{"compound": "gas-phase dissociation Ge(hmds)2 → Ge(hmds) + hmds", "system": "hmds: bis(trimethylsilyl)amido", "method": "ωB97M-V//ωB97X-D3(BJ)", "remark": "not checked against measurements", "bond dissociation energy at 0 K [eV]": 3.60}
{"compound": "gas-phase dissociative electron attachment e⁻ + TaCl5(NCMe) → TaCl4(NCMe)⁻ (rearranged) + Cl", "system": "NCMe: acetonitrile", "method": "B2GP-PLYP-D3(BJ)//ωB97X-D3(BJ)", "remark": "not checked against measurements", "thermochemical threshold energy at 0 K [eV]": 0.92}